Calculated properties

Within DFT-r2SCAN, Zr₂Pd₂AlSb (zirconium palladium aluminum antimonide) in I-42d is found to have a per-atom electron population of the occupied Zr(4d) states of 3.0, a mean energy of the filled zirconium 4d states measured from the valence band edge of -1.99 eV, a per-atom electron population of the occupied Pd(4d) states of 9.1, a mean energy of the filled palladium 4d states measured from the valence band edge of -3.89 eV, a per-atom electron population of the occupied Al(3p) states of 2.5 and a mean energy of the filled aluminum 3p states measured from the valence band edge of -1.70 eV.